At the DFT-r2SCAN level, AlGeO3 in P-31m shows a rigidity modulus of 77 GPa and a Young's modulus of 197 GPa.

According to DFT-r2SCAN, GePdSc in P-62m, hexagonal has a rigidity modulus of 61 GPa and a Young's modulus of 159 GPa.

According to DFT-r2SCAN, Th4Ir7Cu in R-3m has a rigidity modulus of 74 GPa and a Young's modulus of 197 GPa.

According to r²SCAN+rVV10, GeIn2Te in I-42d, tetragonal has a rigidity modulus of 21 GPa and a Young's modulus of 54 GPa.

At the r²SCAN+U level, BaO6U2 in Pbcn, orthorhombic shows a rigidity modulus of 36 GPa and a Young's modulus of 92 GPa.

At the DFT-r2SCAN level, Mn4Pt2Si in Pmmm, orthorhombic shows a rigidity modulus of 64 GPa and a Young's modulus of 164 GPa.

According to DFT-r2SCAN, BiRuO4 in Fdd2 has a rigidity modulus of 52 GPa and a Young's modulus of 134 GPa.

According to DFT-r2SCAN, AlLi3N2 in Ia-3, cubic has a rigidity modulus of 110 GPa and a Young's modulus of 248 GPa.

According to DFT-r2SCAN, Mn11Si9N20 in I-4 has a rigidity modulus of 90 GPa and a Young's modulus of 234 GPa.

According to DFT-r2SCAN, PRhSc in P4/nmm, tetragonal has a rigidity modulus of 52 GPa and a Young's modulus of 141 GPa.

At the DFT-r2SCAN level, MgN2Ti in R-3m, rhombohedral shows a rigidity modulus of 170 GPa and a Young's modulus of 405 GPa.

At the DFT-r2SCAN level, F12K4SiTi in P-3m1, trigonal shows a rigidity modulus of 17 GPa and a Young's modulus of 43 GPa.

According to DFT-r2SCAN, AsCuO3 in C2/m, monoclinic has a rigidity modulus of 47 GPa and a Young's modulus of 126 GPa.

According to r²SCAN+rVV10, OSn in Pbca, orthorhombic has a rigidity modulus of 17 GPa and a Young's modulus of 39 GPa.

At the DFT-PBEsol level, CrMgN2 in R-3m, rhombohedral shows a rigidity modulus of 158 GPa and a Young's modulus of 381 GPa.

According to DFT-r2SCAN, Cr5ZnN2 in C2/m has a rigidity modulus of 90 GPa and a Young's modulus of 220 GPa.